Computed values

- Ni₂N (No. 136): MACE-MPA-0 (machine-learned potential) formation energy 0.1 eV per atom
- SnZnNa₂Se₄ (No. 121), I-42m order with 33% unlike pairs: PBEsol formation energy -0.7 eV per atom
- MnCu₆O₈ (No. 225): vdW-DF2 (remark: doubtful: it includes the strain energy of another functional's geometry) formation energy -0.9 eV per atom
- BaKP (No. 216): SCAN formation energy -0.9 eV per atom
- CrMgO₃ (No. 63): HSE06 (remark: doubtful: it includes the strain energy of another functional's geometry) formation energy -2.2 eV per atom
- WMo₃S₈ (No. 44): r2SCAN+D3(BJ)-ATM (remark: doubtful: it includes the strain energy of another functional's geometry) formation energy -1.0 eV per atom
- Pt₆MnLi₅ (No. 71): SevenNet-0 (machine-learned potential) (remark: not the ground state) formation energy -0.5 eV per atom
- Zr2PtNi3In2 (P-4m2): r2SCAN formation energy -0.6 eV per atom
- Co₃Ru₅ (No. 229): PET-OMat-S (machine-learned potential) formation energy 0.4 eV per atom
- Mn₂O₃ (No. 167): PBEsol formation energy -1.7 eV per atom [lab value: Mn2O3 (phase not stated): formation enthalpy -971.1 kJ/mol (298 K)]
- Pb₂GeS₄ (No. 11): PBEsol formation energy -0.5 eV per atom
- Pt₃YGe (No. 99): rev-vdW-DF2 formation energy -0.9 eV per atom
- IrNdP (No. 109): r2SCAN formation energy -1.3 eV per atom
- Ir₂Ru₅Si₂Ge₂ (No. 156): PET-OMat-S (machine-learned potential) formation energy -0.1 eV per atom
- Ni₂CaSrO₄ (No. 139): r2SCAN formation energy -2.1 eV per atom
- VNbRb₂S₄ (No. 187): SevenNet-0 (machine-learned potential) formation energy -1.0 eV per atom
- Mn₂P (No. 140): r2SCAN formation energy 0.0 eV per atom
- NiPd7Al8 (Cm): PBEsol formation energy -0.7 eV per atom
- AgYTeSe (No. 10): r2SCAN formation energy -1.2 eV per atom
- SnInTe (No. 166): optB88-vdW formation energy -0.2 eV per atom
- PbGa₅Sr₅ (No. 187): r2SCAN formation energy -0.6 eV per atom
- C₉H₇P₃ (No. 2): LDA (remark: doubtful: it includes the strain energy of another functional's geometry) formation energy 0.3 eV per atom
- HgCd₃S₂Te₂ (No. 160): PBEsol formation energy -0.4 eV per atom
- MoV₂Si₂ (No. 127): TPSS (remark: doubtful: it includes the strain energy of another functional's geometry) formation energy -0.5 eV per atom
- C14 Laves phase Cr₂Ti: PBEsol formation energy -0.1 eV per atom
- Hf3NbFe4 (P4/mmm): SevenNet-l3i5 (machine-learned potential) formation energy -0.3 eV per atom
- PdNbTa (No. 129): PET-OMat-S (machine-learned potential) formation energy -0.3 eV per atom
- Fe₂Sr₃O₄F₂ (No. 139): HSE06 formation energy -2.6 eV per atom
- Ru₃Ba₂O₈ (No. 12): r2SCAN formation energy -1.8 eV per atom
- MoNi3 (P63/mmc): GAM formation energy 0.0 eV per atom
- pyrite-type SiO₂ (No. 205): LDA (remark: doubtful: it includes the strain energy of another functional's geometry) formation energy -2.8 eV per atom [lab value: SiO2 (cristobalite): formation enthalpy -909.5 kJ/mol (298 K)]
- Pb₄GeTe₅ (No. 79): mBEEF (remark: doubtful: it includes the strain energy of another functional's geometry) formation energy -0.3 eV per atom